Computed values

With r²SCAN+rVV10, we obtain for the reaction SiH(NMe2)3 → SiH(NMe2)2* + NMe2* (SiH(NMe2)3 = tris(dimethylamino)silane) at a full inhibitor layer of (dimethylamino)trimethylsilane (bound by SiMe3(NMe2) → SiC5H14N* + ½ H2; 2.0 per nm²) on bare W(110) (1.48 nm² cell) (remark: not checked against measurements; an unconfirmed saddle; other bonds change too; the inhibitors move aside, over an unknown barrier) an E<sub>TS</sub> − E(separated reactants) of 0.62 eV, a transition-state energy relative to the adsorbed state of 1.24 eV and a transition-state destabilization by the inhibitor (positive if raised), inhibited minus uninhibited surface at their respective best sites of 2.70 eV.

With rev-vdW-DF2//r²SCAN+rVV10, we obtain for the reaction Mo(PhEt)2 → Mo(PhEt)* + PhEt* (Mo(PhEt)2 = bis(ethylbenzene)molybdenum) at a full inhibitor layer of ethanol (bound by EtOH → C2H5O* + ½ H2; 6.7 per nm²) on clean TiN (100) facet (1.78 nm² cell) (remark: not checked against measurements; a structure isn't fully relaxed; a surface atom is drawn up, over an unknown barrier; from a constrained structure, not a true saddle) an E<sub>TS</sub> − E(separated reactants) of 8.00 eV and a transition-state destabilization by the inhibitor (positive if raised), inhibited minus uninhibited surface at their respective best sites of 7.80 eV.